As on Ga's site next to Te on As's site in zinc-blende GaAs (F-43m) (charge 0, spin 1/2, about C3v symmetry, nucleus: As with 3 As at 2.51 Å, part of the defect and with the most spin) was studied in PBEsol on HSE06 geometries (remark: the isotropic part lacks core polarization; in a test radical the isotropic part was over 25% off the all-electron value), where its isotropic ⁷⁵As hyperfine coupling a equals 702 MHz and its axial ⁷⁵As hyperfine coupling b (A∥ = a + 2b) equals 99.3 MHz. Within RPBE on r2SCAN geometries, germanium diffusion by exchange with a vacancy in Ti2CN (No. 141) (ordered-alloy cell, substitutional defect at Ti as a complex with a Ti monovacancy) (remark: not checked against measurements; activation energies built on it missed their lab check) is found to have a migration barrier (in all three dimensions) of 3.64 eV and a top of the highest hop in which the guest moves (above the lowest guest-vacancy pair) of 1.68 eV. Within HSE06 on r2SCAN geometries, an O atom (bonded to 1 In, 1 Ga and 1 Zn at 1.83 to 2.09 Å) in In-Ga-Zn oxide (amorphous, 2:3:1 metal atomic ratio) (quenched structure 3, no defects) (remark: such values missed their lab check; a learned potential made the glass) is found to have a quadrupole coupling C_Q of ¹⁷O of 4.51 MHz. An iridium dopant on a titanium site (IrTi) in Ti5Si3 (No. 193) (most favorable crystallographically distinct site) was studied in DFT (r2SCAN) (remark: not checked against measurements), where its solution energy (against bulk Ir and bulk Ti) equals -0.04 eV. a single Mn adatom on monolayer WSe2 under 1.5% of biaxial tension was studied in HSE06+D3(BJ)//r2SCAN+rVV10 (remark: the same calculation in r2SCAN+rVV10 missed its lab check on metal adatoms), where its adsorption energy from the free atom (negative if bound) equals -0.471 eV. orthorhombic antipolar HfO2 (space group No. 61, Pbca) containing barium on 3.12% and molybdenum on 3.12% of its cation sites (stress-free, Hf30BaMoO64 SQS supercell, one configuration) was studied in HSE06 on r2SCAN+rVV10 geometries (remark: not checked against measurements), where its highest filled level relative to the polar Pca21 phase's (aligned at the anions) equals 0.11 eV and its lowest empty level relative to the polar Pca21 phase's (aligned at the anions) equals -0.02 eV. A missing silicon atom (VSi) in zircon (ZrSiO4) (spin-polarized, total moment 2 μB at charge state 0 and 1 μB at charge state -1) was studied in hybrid DFT (HSE06) (remark: the same atoms are lower as another defect), where its mass-weighted displacement ΔQ between the charge states (0/-1) equals 2.67 amu^½ Å and its largest displacement of an atom between the charge states (0/-1) equals 0.36 Å. Within DFT (r2SCAN), an O atom (bonded to 3 In and 1 Zn at 1.88 to 2.24 Å) in amorphous ternary oxide containing indium and zinc in a mole ratio of 2 to 1 (quenched structure 8, no defects) (remark: such values missed their lab check; a learned potential made the glass) is found to have a quadrupole coupling C_Q of ¹⁷O of -2.07 MHz and a field-gradient asymmetry η of 0.20. Within r2SCAN on r2SCAN+rVV10 geometries, the reaction Si-Si + HCl → Si-Cl + H-Si of one molecule with one Si-Si bond in a-Si:H supercell of composition H12Si108 (hydrogen atomic fraction 10%) (one site selected for a low TS, d(Si–Si) = 2.33 Å, neighbors: 4 Si (attacked atom), 4 Si (leaving atom), angles to the bond at the leaving atom = 89°, 111°, 134°) (remark: not checked against measurements; a learned potential made the glass; some cells of the glass have a lower form) is found to have an energy of the molecule beside the bond before it reacts (relative to the free gas and the empty glass) of -0.11 eV. SiH4* → SiH3* + H* on the Si-terminated NbSi2(10-12) surface with 3.9 N(CH3)2/nm² preadsorbed (in-plane cell area 1.53 nm²) was studied in harmonic transition-state theory on r2SCAN+rVV10//rev-vdW-DF2 (remark: the same calculation in rev-vdW-DF2 missed its lab check on clean surfaces' barriers; the layer rearranges into a higher form than its reference, and a lower one may exist; it may split as it lands), where its log10 of the forward rate constant in s⁻¹ (200 °C) equals 13.0, its log10 of the forward rate constant in s⁻¹ (300 °C) equals 13.1 and its log10 of the forward rate constant in s⁻¹ (400 °C) equals 13.1. An yttrium dopant on a hafnium site (YHf) in ordered Hf0.5Zr0.5O2 (No. 7) (polar orthorhombic phase, Hf and Zr in alternate (001) planes, charge 0, spin 1/2, about C1 symmetry, nucleus: O with 2 Hf at 2.06 to 2.12 Å and 1 Zr at 2.18 Å, 2.7 Å from the atom with the most spin) was studied in hybrid DFT (HSE06) (remark: a lower, rearranged state exists; the defect's images may have set the spin's place), where its isotropic ¹⁷O hyperfine coupling a equals -6.37 MHz, its axial ¹⁷O hyperfine coupling b (A∥ = a + 2b) equals -7.30 MHz, its quadrupole coupling eQVzz/h of ¹⁷O equals 1.01 MHz, its field-gradient asymmetry η equals 0.60, its net spin on the atom (in its Voronoi cell) equals 0.041 electrons and its net s spin on the atom (in its PAW sphere) equals 0.001 electrons. Within ωB97M-V//r2SCAN+rVV10, the TMGa precursor adsorbed on a bare (110)-oriented GaP substrate (molecular adsorbate, areal density 0.80 nm⁻²) (remark: the same calculation in r2SCAN+rVV10 missed its lab check; at best metastable, as a reacted form is lower in r2SCAN+rVV10) is found to have an adsorption energy (negative if bound) of -1.08 eV.